- V$_2$EuO$_6$ (space group C2/m): DFT (r2SCAN) net magnetization 0.78 μB/atom
- VFrTe$_2$ (space group C2/c): r²SCAN+rVV10 net magnetization 0.50 μB/atom
- TcBr3Cl (space group Cc): r²SCAN+rVV10 net magnetization 0.00 μB/atom
- AgY$_2$ (space group P4/mmm): DFT (r2SCAN) net magnetization 0.00 μB/atom
- Pt$_6$Rh$_2$Ni$_3$ (space group P$\bar{1}$): DFT (r2SCAN) net magnetization 0.68 μB/atom
- RuCo$_3$Hf$_2$ (space group R$\bar{3}$m): DFT (r2SCAN) net magnetization 0.69 μB/atom
- PuCs$_2$Se$_2$Cl$_2$ (space group I4/mmm): r²SCAN+rVV10 net magnetization 0.57 μB/atom
- AlCoSc (space group P$\bar{6}$2m): DFT (r2SCAN) net magnetization 0.00 μB/atom
- Ba2MnTaS6 (space group Fm-3m): DFT (r2SCAN) net magnetization 0.00 μB/atom
- Mn$_6$Nb$_5$Ti (space group Immm): DFT (r2SCAN) net magnetization 0.00 μB/atom
- PtCdPb$_2$O$_6$ (space group Cmmm): DFT (r2SCAN) net magnetization 0.01 μB/atom
- PaTh$_3$Ce$_2$P$_6$ (space group C2/m): DFT (r2SCAN) net magnetization 0.00 μB/atom
- CdCuF$_5$ (space group P$\bar{1}$): DFT (r2SCAN) net magnetization 0.00 μB/atom
- In$_2$Ti$_6$S (space group P$\bar{6}$2m): DFT (r2SCAN) net magnetization 0.00 μB/atom
- Li2CoOF3 (space group P41): r²SCAN+U net magnetization 0.00 μB/atom
- Tl$_3$Sr$_4$Li (space group R$\bar{3}$m): DFT (r2SCAN) net magnetization 0.01 μB/atom